Simulation summary

According to HSE06, the (Vac_O–N_O) defect complex in zircon-type hafnium(IV) silicate (global-minimum configuration found for each charge state) (remark: not checked against measurements) has a lowest principal value of the elastic dipole (positive if it expands the crystal) (charge +1, Fermi level at the valence band top) of -2.1 eV, a middle principal value of the elastic dipole (positive if it expands the crystal) (charge +1, Fermi level at the valence band top) of 1.7 eV and a highest principal value of the elastic dipole (positive if it expands the crystal) (charge +1, Fermi level at the valence band top) of 11.6 eV.
According to r2SCAN, grain-boundary F in fcc Cu (Σ27 symmetric tilt, (115) plane, [1-10] axis) (1 solute atom per 1.00 nm²) (remark: only its sign was checked against measurements) has a Rice-Wang change in the work of separation per solute atom (negative if embrittling) (solute at its most stable site on either fracture surface) of -2.45 eV and a change in the work of separation per area (solute at its most stable site on either fracture surface) of -0.39 J/m².
At the HSE06 level, Zn on Al's site next to Zr on Al's site in wurtzite AlN (space group P63mc) (charge -1, spin 1/2, about Cs symmetry, nucleus: Zn with 4 N at 1.99 to 2.06 Å, part of the defect, 2.87 Å from the atom with the most spin) (remark: the isotropic part lacks core polarization) shows a principal ⁶⁷Zn hyperfine value (smallest in size) of -0.22 MHz, a principal ⁶⁷Zn hyperfine value (middle in size) of -0.51 MHz and a principal ⁶⁷Zn hyperfine value (largest in size) of -2.79 MHz.
According to r2SCAN, the point defect F_i in corundum (aluminum(III) oxide) (charge state +1) has a distance from F to Al (the nearest Al) of 1.80 Å, a stretching force constant between F and Al (the nearest Al) of 7.4 eV/Å², a distance from F to Al (the 2nd nearest Al) of 1.90 Å, a stretching force constant between F and Al (the 2nd nearest Al) of 2.9 eV/Å², a distance from F to O (the nearest O) of 2.09 Å and a stretching force constant between F and O (the nearest O) of 7.1 eV/Å².
At the HSE06 ΔSCF on r²SCAN+rVV10 geometries level, an I atom (bonded to H, and to Hf of the surface) of intact adsorbed HI on monoclinic HfO2(-111) hydroxylated to 2.3 bridged and 2.3 terminal OH groups/nm² (at a coverage of 0.76/nm²) (remark: not checked against measurements; at best metastable, as a reacted form is lower) shows a core-level I 3d5/2 binding-energy shift (relative to I bonded to H in gaseous HI) of -1.20 eV.
At the r²SCAN+rVV10 level, tetragonal (P42/nmc) ZrO2 co-doped with 6.25 at.% Sr and 12.5 at.% Ta (cation basis) (zero pressure, one Zr26Ta4Sr2O64 SQS) (remark: the tetragonal cell is distorted, and is tetragonal only on average; the atoms moved further after the cell was relaxed, which leaves some stress) shows an effective coordination number of Ta of 5.5, a mean bond length of Ta of 1.976 Å, an effective coordination number of Zr of 6.2, a mean bond length of Zr of 2.135 Å, an effective coordination number of Sr of 7.8 and a mean bond length of Sr of 2.440 Å.
According to PBEsol on HSE06 geometries, a vacancy of O next to a vacancy of Si in ZrSiO4 (space group I41/amd) (charge -3, spin 1/2, about Cs symmetry, nucleus: O with 2 Zr at 1.92 to 2.00 Å, 4.57 Å from the atom with the most spin) has an isotropic ¹⁷O hyperfine coupling a of -1.07 MHz, an axial ¹⁷O hyperfine coupling b (A∥ = a + 2b) of -2.87 MHz, a quadrupole coupling eQVzz/h of ¹⁷O of 1.25 MHz and a net spin on the atom (in its Voronoi cell) of 0.037 electrons.
According to HSE06 on r²SCAN+rVV10 geometries, layered hexagonal (held flat) AlN with B on 4.17% of the cation sites and Gd on 4.17% of the cation sites (stress-free, one quasi-random Al44B2Gd2N48 cell) (remark: not checked against measurements; 4f levels left out) has a highest filled level relative to the wurtzite phase's (aligned at the anions) of 1.28 eV and a lowest empty level relative to the wurtzite phase's (aligned at the anions) of -0.05 eV.
At the HSE06 level, vanadium at the tin position in rutile tin(IV) oxide (space group No. 136) (global-minimum configuration found for each charge state) (remark: the supercell may bias an open shell's anisotropy; not checked against measurements) shows a change in formation energy at a hydrostatic volume change of -1.5% (charge 0) of -145 meV, a change in formation energy at a hydrostatic volume change of +1.5% (charge 0) of 138 meV, a change in formation energy at -2% biaxial strain in the (001) plane (charge 0) of -237 meV, a change in formation energy at +2% biaxial strain in the (001) plane (charge 0) of 194 meV, a change in formation energy at -1% strain under uniaxial stress along [100] (charge 0) of -22 meV and a change in formation energy at +1% strain under uniaxial stress along [100] (charge 0) of 23 meV.
According to RPBE//rev-vdW-DF2, the reaction Mo(C6H6)2(g) + Si2Cl6(g) + 3 H2(g) → MoSi2(s) + 2 C6H6(g) + 6 HCl(g) (remark: this method missed its lab check, putting depositions too far uphill) has an electronic reaction energy of 0.78 eV, a reaction free energy with each gas at 1 bar (200 °C) of -1.39 eV, a reaction free energy with each gas at 1 bar (300 °C) of -1.84 eV and a reaction free energy with each gas at 1 bar (400 °C) of -2.28 eV.
At the PBEsol level, Rh solute atom at a CSL interface of Cu(111) and Ru(0001) (A = 0.72 nm² per solute, coincidence lattice of 13:12 surface meshes, azimuthal rotation 16.1°, Ru strained by -2.7% and -2.7%) (remark: not checked against measurements; an idealized interface, with no sites tried inside the Ru) shows a segregation energy from a substitutional site in bulk Cu (negative if bound) (most stable site) of -0.08 eV.
At the r2SCAN level, the 84 O atoms in a-In-Zn-O (cation ratio In:Zn = 1:2) (undefected host, quenched structure no. 4) (remark: such values missed their lab check; a learned potential made the glass) shows a mean size of the quadrupole coupling C_Q of ¹⁷O (over all) of 2.64 MHz, a mean size of the quadrupole coupling C_Q of ¹⁷O (over the 12 bonded to 3 metals) of 3.90 MHz, a mean size of the quadrupole coupling C_Q of ¹⁷O (over the 68 bonded to 4 metals) of 2.41 MHz and a mean size of the quadrupole coupling C_Q of ¹⁷O (over the 4 bonded to 5 metals) of 2.64 MHz.
At the ωB97X-D3(BJ) level, the reactant adduct in the vapor-phase protolysis step Ti(CH3O)I3 + CH3OH → Ti(CH3O)2I2 + HI (multiplicity = 1) shows an entropy at 298 K and 1 bar relative to the separated reactants of -156.0 J/(mol K) and a total Hirshfeld charge on the first reactant's atoms of -0.19 e.
According to r2SCAN, an O atom (bonded to 1 In and 3 Zn; 3.26 Å from the defect) at an O vacancy (charge 0; the missing O was bonded to 4 Zn; nearest metals Zn at 1.6 Å, Zn at 1.7 Å, Zn at 1.8 Å, Zn at 2.5 Å and In at 3.0 Å) in amorphous In-Zn oxide (In:Zn = 1:5) (remark: not checked against measurements; a learned potential made the glass; it may ionize in a larger cell; with the core hole its sign may differ) has an initial-state O 1s binding-energy shift (relative to its element's mean in the defect-free film) of -0.15 eV and an initial-state O 1s binding-energy shift (relative to the same atom without the defect) of -0.12 eV.
At the PBEsol on r²SCAN geometries level, solute Ta atoms in trimolybdenum silicide (space group No. 223) (Δμi ≤ 0 and vacancy E_f ≥ 0 as the only bounds on the rich limits, no limits from other compounds) (remark: not checked against measurements) shows an equilibrium activation energy of diffusion as an interstitial, from its most stable site (Mo-rich) of 9.42 eV and an equilibrium activation energy of diffusion as an interstitial, from its most stable site (Si-rich) of 9.92 eV.
According to HSE06, the point defect W_In in ordered In0.5Al0.5P (space group No. 115) has a distance from the W atom to its nearest neighbour, P (charge +2) of 2.34 Å, a displacement of the W atom from the lattice site (charge +2) of 0.02 Å, a distance from the W atom to its nearest neighbour, P (charge +1) of 2.38 Å, a displacement of the W atom from the lattice site (charge +1) of 0.02 Å, a distance from the W atom to its nearest neighbour, P (charge 0) of 2.41 Å and a displacement of the W atom from the lattice site (charge 0) of 0.03 Å.